Computed values

compound  case  method  remark  force acting on the projectile [eV/Å]  distance between the projectile and the nearest Br atom [Å]  projectile depth coordinate measured from the host's highest atom (positive into the solid) [Å]  projectile kinetic energy Ek [eV]
Si(100)-(2×1), with one Br on each dimer atom  one impact of a neutral 25 eV Ar atom, incident along the normal, aimed at a point 0.1 Å from the highest Si atom, on a line that passes 0.77 Å from Br 2.1 Å above the top and 0.10 Å from Si at the top, slab at 0 K, at the moment of the greatest force on the projectile  r2SCAN molecular dynamics  one trajectory, not a mean  38.7  1.66  -3.33  6.71